InSbSSe₂ (space group P3m1), -1% axial strain in the [112̄0] direction by DFT (LDA) -> conduction-band effective mass 0.17 m0